Simulation summary

N-type conduction in aluminium orthovanadate (AlVO4) (C2/m, monoclinic) was studied in HSE06+SOC, where its S (600 K, doping 1e+18 cm⁻³) equals -863 uV/K, its S (600 K, doping 1e+19 cm⁻³) equals -664 uV/K, its S (600 K, doping 1e+20 cm⁻³) equals -466 uV/K and its S (600 K, doping 1e+21 cm⁻³) equals -267 uV/K.